## SiO2 on Si0.75Ge0.25(110) pseudomorphic to Si, Si dangling bond (backed by three Si, a centre of the Pb family) with added H near the interface, 1.0 Å into the Si0.75Ge0.25 from interface 1
HSE results
remark: one site in one model; shallow levels aren't counted; a lower structure may be missing
stable charge state across the Si0.75Ge0.25 band gap: 0.00 e

## interstitial H near the interface of HfO2/SiO2 on Si0.75Ge0.25(001) strained to Si, 1.6 Å into the amorphous SiO2 from interface 1, the upper (001) face of Si0.75Ge0.25 against SiO2, bonded to 1 O at charge +1, bonded to 1 Si at charge -1
r²SCAN results
remark: one site in one model; shallow levels aren't counted
stable charge state across the Si0.75Ge0.25 band gap: -1 e